Computed values

* BaS2 [C2/c], (10-1) surface: r2SCAN+rVV10 E_vac − E_VBM 5.01 eV
* CrSiS₃ [R-3]: r2SCAN+rVV10 magnetic moment per atom 0.00 μB/atom